Crystal & Symmetry & Case & Functional & Remark & Result & experiment \\
\hline
Zn2SSe & P3m1, no. 156 & +1.6% biaxial strain in the (0001) plane & PET-OMat-S (machine-learned potential) & - & volume 22.4 Å³/atom & - \\
YSc3InN5 & Cm, no. 8 & - & mBJ & - & calculated energy band gap 1.67 eV & - \\
aluminum antimonide (AlSb) & - & - & PBE0@PBE & - & calculated energy band gap 2.40 eV & band gap 1.62 eV (cubic, 298 K) \\
Zr5C2As3 & R-3m & - & LAK & doubtful: it includes the strain energy of another functional's geometry & ΔE_f -0.94 eV per atom & - \\